First-principles data

At the rev-vdW-DF2//r²SCAN+rVV10 level, (ethylcyclopentadienyl)(pyrrolyl)ruthenium adsorbed on a full inhibitor layer of butanethiol (bound by BuSH → C4H9S* + ½ H2; 5.6 per nm²), less one molecule per cell, on bare TiN(100) (1.78 nm² cell) (remark: not checked against measurements; the reference layer relaxed to a lower form) shows a molecular adsorption energy (negative if bound) of -0.48 eV.

According to transition-state theory on r²SCAN+rVV10, the reaction HfCl4 → HfCl3* + Cl* at a full inhibitor layer of FC6H4NH2 (bound by FC6H4NH2 + OH* → C6H5NF* + H2O; 3.3 per nm²) on amorphous HfO2 with 6.7 OH per nm² (1.19 nm² cell, gas at 10 Pa) (remark: not checked against measurements; from a constrained structure, not a true saddle; one patch of a glass that a learned potential made; the top may be a constrained point on the way into the layer; the top of the way in, as none of the reaction's own was located; with estimated vibrations) has a log10 of the prefactor of the reaction from the adsorbed state in s⁻¹ (250 °C) of 13.5 and a log10 of the rate constant of the reaction from the adsorbed state in s⁻¹ (250 °C) of 4.4.